Formula	Symmetry	Case	Functional	Remark	Result
CaMnCl6	No. 5	neutral V_Cl defect (site 2 of 3), 32-atom simulation cell	PBEsol+DMFT	-	maximum long-time d-shell magnetic moment in the paramagnetic phase 4.049 μ_B; highest instantaneous on-site magnetic moment of the d electrons 4.147 μ_B
In4AlP3Sb2	No. 119	Ti_In defect (next to 4 P), 1/12 substitution	PBEsol	doubtful: it relaxed to a cell whose proportions differ from the given one's by over 8%	total spin magnetic moment of the cell 0.972 μ_B; largest on-site spin moment 0.652 μ_B
Ta3Nb5	No. 229	-	r2SCAN+SOC	-	average DOS within approximately ±0.4 eV of the Fermi level 1.367 states/eV per atom
Ba2CaMgCd2P2As2	No. 8	-	PBEsol	-	effective mass of electrons 0.33 m_e
(1 0 0) LiAg3Cl4 surface	No. 121	11.6 Å thin film	HSE06	-	calculated minimum vertical band gap 3.491 eV
TaRh6Pt5	Cmmm	-	r2SCAN	-	volume per atom 15 Å³/atom
Mg5InY8Ga2	P4/mmm	middle pair	PBEsol	-	average DOS within approximately ±0.4 eV of the Fermi level 0.823 states/eV per atom; E_int of the pair (< 0 for attraction) -0.015 eV
Ag4TaNb3O12	No. 229	-	SevenNet-l3i5 (machine-learned potential)	-	G_Hill 76.34 GPa; E_VRH 202.8 GPa; maximum zone-centre vibrational frequency of the computational cell 864.0 cm⁻¹; Poisson's ratio (Hill) 0.328; longitudinal acoustic velocity (polycrystalline average) 6.559 km/s; isotropic aggregate VS 3.316 km/s
In2Ag12AlGa	No. 139	-	MS-PBEl	-	E_f -0.1 eV/atom
RuH	Fm-3m	-	PBEsol	-	volume per atom 8 Å³/atom
(0 0 1) V4AgS8 surface	No. 119	9.6 Å thin film	r2SCAN	-	average DOS within approximately ±0.2 eV of the Fermi level 0.473 states/eV per atom; DOS spin polarization near EF 73.62 %; largest on-site spin moment 1.532 μ_B
(11-20) Ba6IrPt surface	No. 148	7.6 Å thin film	r2SCAN	-	E_vac − EF 2.2 eV
ThAu2Si2	I4/mmm	(100) surface, 8.6 Å film	LDA	-	average DOS within approximately ±0.2 eV of the Fermi level 0.504 states/eV per atom
yttrium hexaboride	No. 221	Re_Y defect, 1/8 substitution	vdW-DF3-opt2	doubtful: it includes the strain energy of another functional's geometry	substitution energy E_sub 6.3 eV
(11-20) Au2AgInSb surface	No. 156	6.4 Å thin film	PBEsol	-	γ_surf 0.6 J m-2
Ba3CaRu2O8Cl	No. 8	middle dopant pair	r2SCAN	-	minimum Cl–Cl separation 3.678 Å